Calculations on MnFeB<sub>2</sub> in Amm2 with SevenNet-l3i5 (machine-learned potential) yield a formation energy from the elements of -0.4 eV atom⁻¹.
Calculations on Mg<sub>3</sub>Ir<sub>2</sub>Ag in P4/mmm with SevenNet-l3i5 (machine-learned potential) yield a formation energy from the elements of -0.3 eV atom⁻¹.
Calculations on In2 Mg1 S1 Se1 Te2 in P1, no. 1 with PBEsol yield a formation energy from the elements of -0.6 eV atom⁻¹.
Calculations on Mg2SnSiAs4 in I-4 with HSE06 yield a formation energy from the elements of -0.4 eV atom⁻¹.
With r2SCAN, we obtain for SrNiSi in P4/nmm a formation energy from the elements of -0.5 eV atom⁻¹.
Calculations on HgCd3STe3 in R3m with PET-OMat-S (machine-learned potential) yield a formation energy from the elements of -0.4 eV atom⁻¹.
With PBEsol, we obtain for Rb<sub>2</sub>InAlS<sub>4</sub> in P2/m a formation energy from the elements of -1.0 eV atom⁻¹.
Calculations on Cs<sub>4</sub>AuCuAs<sub>2</sub> in C2/m with r2SCAN yield a formation energy from the elements of -0.5 eV atom⁻¹.
With PET-MAD-S 1.6 (machine-learned potential), we obtain for NaGaSe<sub>2</sub> in I-42d a formation energy from the elements of -1.0 eV atom⁻¹.
With WC, we obtain for Rb2LaBiSe4 in P2/m a formation energy from the elements of -1.4 eV atom⁻¹.
In experiments on PdSi (Pnma), the formation enthalpy is -57.7 kJ/mol (298 K). With LDA, we obtain for palladium monosilicide in P2<sub>1</sub>3 a formation energy from the elements of -0.4 eV atom⁻¹.
Calculations on Sn<sub>3</sub>SbO<sub>4</sub>F<sub>3</sub> in R3 with LDA (remark: doubtful: it includes the strain energy of another functional's geometry) yield a formation energy from the elements of -1.9 eV atom⁻¹.
With r2SCAN, we obtain for Sc<sub>3</sub>Mn<sub>2</sub>Pd in P4/mmm a formation energy from the elements of -0.4 eV atom⁻¹.
Calculations on Sn<sub>3</sub>P<sub>4</sub> in P-43m with MS2 (remark: doubtful: it includes the strain energy of another functional's geometry) yield a formation energy from the elements of 0.0 eV atom⁻¹.
Calculations on MgHfGa2 in P4/mmm with vdW-DF-C09 yield a formation energy from the elements of -0.4 eV atom⁻¹.
With MACE-MPA-0 (machine-learned potential), we obtain for Ti<sub>3</sub>Ru<sub>4</sub>Cu in Pmmm a formation energy from the elements of -0.5 eV atom⁻¹.
Calculations on Ta<sub>2</sub>WSnTe<sub>8</sub> in P3m1 with vdW-DF3-opt2 yield a formation energy from the elements of -0.1 eV atom⁻¹.
Calculations on Au3Sn2In in P-6m2 with r2SCAN (remark: doubtful: it includes the strain energy of another functional's geometry) yield a formation energy from the elements of 0.1 eV atom⁻¹.
With r2SCAN, we obtain for NbNi<sub>2</sub> in P6/mmm a formation energy from the elements of -0.1 eV atom⁻¹.
Calculations on La<sub>2</sub>AgCu in Amm2 with LDA yield a formation energy from the elements of -0.1 eV atom⁻¹.
With PBEsol, we obtain for SrCaAuSb in F-43m a formation energy from the elements of -0.9 eV atom⁻¹.
Calculations on Cd<sub>3</sub>ZnSTe<sub>3</sub> in R3m with AM05 (remark: doubtful: it includes the strain energy of another functional's geometry) yield a formation energy from the elements of -0.4 eV atom⁻¹.
With PET-MAD-S 1.6 (machine-learned potential), we obtain for chalcopyrite In<sub>0.5</sub>Ga<sub>0.5</sub>As a formation energy from the elements of -0.4 eV atom⁻¹.
Calculations on Cs<sub>2</sub>KIrBr<sub>6</sub> in Fm-3m with PBEsol yield a formation energy from the elements of -1.3 eV atom⁻¹.
With MS-PBEl, we obtain for LaRu in P63/mmc a formation energy from the elements of -0.2 eV atom⁻¹.
With GAM, we obtain for KPN2 in Fd-3m, #227 a formation energy from the elements of -0.4 eV atom⁻¹.
Calculations on SrInGe in C2/m with r²SCAN+D3(BJ) (remark: doubtful: it includes the strain energy of another functional's geometry) yield a formation energy from the elements of -0.6 eV atom⁻¹.
With AM05, we obtain for LaZnIn<sub>2</sub> in P4/mmm a formation energy from the elements of -0.4 eV atom⁻¹.
With LDA, we obtain for TiHfW<sub>2</sub>N<sub>4</sub> in Pmm2 (remark: doubtful: it includes the strain energy of another functional's geometry) a formation energy from the elements of -1.6 eV atom⁻¹.
With TM, we obtain for ordered Hf<sub>0.5</sub>Zr<sub>1.5</sub>P in I4mm (remark: doubtful: it includes the strain energy of another functional's geometry) a formation energy from the elements of -1.0 eV atom⁻¹.
Calculations on ordered MoGe<sub>0.5</sub>Si<sub>1.5</sub> in Amm2 with HSE06 yield a formation energy from the elements of -0.4 eV atom⁻¹.
With LAK, we obtain for ordered In<sub>0.4</sub>Ga<sub>0.6</sub>As in Imm2 (remark: doubtful: it includes the strain energy of another functional's geometry) a formation energy from the elements of -0.4 eV atom⁻¹.